Simulation summary

| compound | case | functional | remark | result |
|---|---|---|---|---|
| Ti(OMe)4 adsorbed on bare α-Al2O3(0001) | coverage 0.73 × 10¹⁴ cm⁻², molecular state | HSE06-D3//r2SCAN+rVV10 | not checked against measurements; counts from the monomer, though the vapour can be largely dimers | binding energy to the surface (negative if bound) -5.43 eV |
| HCl/α-cristobalite SiO$_{2}$(101) with 4.9 NH$_{2}$ nm⁻² | coverage 0.61 × 10¹⁴ cm⁻², molecular state | RPA+rSE@PBEsol//r2SCAN+rVV10 | not checked against measurements; the surface is metastable, as it has a lower form; at best metastable, as a reacted form is lower in r2SCAN+rVV10 | binding energy to the surface (negative if bound) -0.40 eV |
| NH$_{2}$ adsorbed on Cl-terminated Si(111), with one Cl on each top Si atom | coverage 0.87 × 10¹⁴ cm⁻², molecular state | ωB97M-V//r2SCAN+rVV10 | not checked against measurements; distant slab atoms move, so it may depend on the cell's size; at best metastable, as a reacted form is lower in r2SCAN+rVV10 | binding energy to the surface (negative if bound) -1.23 eV |
| adsorbed AlH$_{2}$(acac) on the molybdenum (110) surface | acac: acetylacetonate | r2SCAN+rVV10//rev-vdW-DF2 | the same calculation in rev-vdW-DF2 missed its lab check; some starts fell apart, so it may be short-lived | ΔE$_{ads}$ (negative for stable adsorption) -3.93 eV; ΔE$_{f}$ [Al(s), CH$_{4}$(g), H$_{2}$O(g), H$_{2}$(g) reference] 0.99 eV |
| BF$_{3}$/β-Si$_{3}$N$_{4}$(0001) with 6.0 F nm⁻² and 6.0 NH nm⁻² | coverage 0.67 × 10¹⁴ cm⁻², molecular state | RPBE-D3//r2SCAN+rVV10 | not checked against measurements | binding energy to the surface (negative if bound) -0.22 eV |
| NEt3 adsorbed on Ru(0001), with a quarter layer of O in hcp hollows (2×2) | coverage 0.99 × 10¹⁴ cm⁻², molecular state | r2SCAN+rVV10 | not checked against measurements | binding energy to the surface (negative if bound) -1.23 eV |
| ZrCl$_{4}$ adsorption on fluorinated monoclinic HfO$_{2}$(001), bridging F coverage 7.6 nm⁻² | coverage 0.95 × 10¹⁴ cm⁻², molecular state | rev-vdW-DF2//r2SCAN+rVV10 | not checked against measurements; one of several forms of this termination; the surface is metastable, as it has a lower form | binding energy to the surface (negative if bound) -2.07 eV |
| OH adsorbed on bare TiN(111), ending in Ti | coverage 1.08 per nm², intact | rev-vdW-DF2 | the same calculation in r2SCAN+rVV10 missed its lab check; at best metastable, as a reacted form is lower in r2SCAN+rVV10 | binding energy to the surface (negative if bound) -5.78 eV |
| adsorbed PH$_{3}$ on bare Rh(111) | coverage 1.01 × 10¹⁴ cm⁻², molecular state | rev-vdW-DF2 | the same calculation in r2SCAN+rVV10 missed its lab check; at best metastable, as a reacted form is lower in r2SCAN+rVV10 | binding energy to the surface (negative if bound) -1.72 eV |
| atomic Cl adsorbed on Si-terminated C54-TiSi2(111) precovered with 8.8 Br per nm² | 1.36 nm² surface supercell | r2SCAN+rVV10//rev-vdW-DF2 | the same calculation in rev-vdW-DF2 missed its lab check on clean surfaces; the surface itself rearranges; an adsorbed state may be short-lived; the layer has a lower arrangement that the search missed; the search may have missed a lower arrangement of the layer; may include a further rebuilding of the surface; the layer is metastable | ΔE$_{ads}$ (negative for stable adsorption) -2.89 eV; adsorption energy penalty vs. the clean surface (positive = weaker binding) 0.43 eV |
| HF adsorbed on fluorinated anatase TiO2(101), with 5.2 terminal F and 5.2 bridging F per nm² | coverage 0.86 per nm², intact | RPA+rSE@PBEsol//r2SCAN+rVV10 | not checked against measurements | binding energy to the surface (negative if bound) -0.25 eV |
| NH$_{3}$/Ge(100)-(2×1)-Cl (one Cl bonded to each dimer atom) | coverage 0.78 × 10¹⁴ cm⁻², molecular state | RPA+rSE@PBEsol//r2SCAN+rVV10 | not checked against measurements | binding energy to the surface (negative if bound) -0.47 eV |
| CO2 adsorbed on Si-terminated TaSi2(10-12) | - | rev-vdW-DF2 | this method missed its lab check; the surface itself rearranges; some starts fell apart, so it may be short-lived | ΔE$_{ads}$ (negative for stable adsorption) -0.66 eV; formation energy relative to H$_{2}$O(g), CH$_{4}$(g) and H$_{2}$(g) 1.33 eV |
| CF$_{4}$ on bare θ-TaN(0001) with an Ta outermost layer | coverage 1.12 × 10¹⁴ cm⁻², molecular state | rev-vdW-DF2 | the same calculation in r2SCAN+rVV10 missed its lab check; the surface is metastable, as it has a lower form | binding energy to the surface (negative if bound) -0.13 eV |
| H-capped diamond(111) (one H on every first-layer C) with adsorbed H$_{2}$O | coverage 1.14 × 10¹⁴ cm⁻², molecular state | CCSD(T)-corrected RPA+rSE//r2SCAN+rVV10 | not checked against measurements | binding energy to the surface (negative if bound) -0.09 eV |
| W(110) with adsorbed CH$_{3}$C(CH$_{2}$)CH$_{3}$ | - | rev-vdW-DF2 | this method missed its lab check | ΔE$_{ads}$ (negative for stable adsorption) -1.70 eV; ΔE$_{f}$ [CH$_{4}$(g)/H$_{2}$(g) reference] 1.59 eV |
| atomic Cl adsorbed on bare RuO2(110) | coverage 0.85 per nm² | RPBE | the same calculation in r2SCAN+rVV10 missed its lab check; the slab's magnetism is unchecked | binding energy to the surface (negative if bound) -2.43 eV; binding energy relative to ½ Cl$_{2}$ (negative = more stable than ½ Cl$_{2}$) -1.13 eV |
| AlMe2Cl on clean Cu(111) | coverage 1.14 × 10¹⁴ cm⁻², molecular state | vdW-DF2 | the same calculation in r2SCAN+rVV10 missed its lab check; counts from the monomer, though the vapour can be largely dimers | binding energy to the surface (negative if bound) -0.51 eV |